r2SCAN+rVV10 with HSE06 band edges run on orthorhombic AlGaN2(010) [wurtzite (10-10)] contacted by tetragonal Hf2Ge(112) (remark: this method failed a lab check: a barrier's change between two metals on one substrate) finished: electron barrier height = 1.52 eV, hole barrier height = 2.87 eV
r2SCAN meta-GGA run on NbW on amorphous HfO2 (remark: a learned potential made the glass) finished: separated-electrode WF = 3.76 eV, work of separation W_sep without relaxation = 2.85 J m-2
r2SCAN+rVV10 with HSE06 band edges run on 4H SiC(10-10) on Pmc21 ScAlN2(100) [wurtzite (11-20)] finished: valence-band edge of SiC above that of ScAlN2 = 1.04 eV, conduction-band edge of SiC above that of ScAlN2 = -0.0259 eV
r2SCAN+rVV10 run on film of TiO2(110) (P42/mnm) on cubic ZnTe(110) finished: work of separation = 0.199 J m-2, shortest interatomic distance across the interface = 2.15 Å, interface dipole potential step ΔV = -0.300 eV
r2SCAN+rVV10 run on film of cubic Ir(110) on monoclinic Sc2Si2O7(110) (remark: this method failed a lab check: work of separation) finished: work of separation = 1.43 J m-2
r2SCAN+rVV10 run on Fm-3m Pt(111) on P3121 GeO2(10-11) finished: shortest interatomic distance across the interface = 1.97 Å
r2SCAN+rVV10 with HSE06 band edges run on orthorhombic BaBr2(001)/trigonal SiO2(10-10) heterostructure finished: valence-band edge of BaBr2 above that of SiO2 = 1.50 eV, conduction-band edge of BaBr2 above that of SiO2 = -1.17 eV
r2SCAN+rVV10 run on film of monoclinic Cu2SnS3(010) on cubic Si(110) finished: work of separation = 2.33 J m-2, shortest interatomic distance across the interface = 2.23 Å, interface dipole potential step ΔV = 0.201 eV
HSE06 with spin–orbit coupling run on junction between AlGaAs (Al fraction 0.125) and AlGaAs (Al fraction 0.6875), pseudomorphic on GaAs0.5625P0.4375(001) finished: conduction-band edge of Al0.6875Ga0.3125As above that of Al0.125Ga0.875As = -0.0605 eV, valence-band edge of Al0.125Ga0.875As above that of Al0.6875Ga0.3125As = 0.336 eV, calculated energy gap of Al0.125Ga0.875As = 1.53 eV, calculated energy gap of Al0.6875Ga0.3125As = 1.80 eV
r2SCAN+rVV10 run on Li(110)/TiN(110) finished: work of separation = 2.55 J m-2, min(W_sep, 2γ_metal) = 1.10 J m-2, contact angle = 0 deg, interfacial separation = 1.85 Å
r2SCAN+rVV10 run on P-62m Pt2Ge(10-10) on P63/mmc Co(0001) finished: work of separation = 3.62 J m-2, shortest interatomic distance across the interface = 2.47 Å, ΔΦ (Pt2Ge relative to Co) = 0.0633 eV
r2SCAN+rVV10 with HSE06 band edges run on Fm-3m Pt(110) on Pnma LaRhO3(001), fit 3 (remark: this method failed a lab check: a barrier's change between two metals on one substrate) finished: electron barrier height = 1.17 eV, hole barrier height = 0.972 eV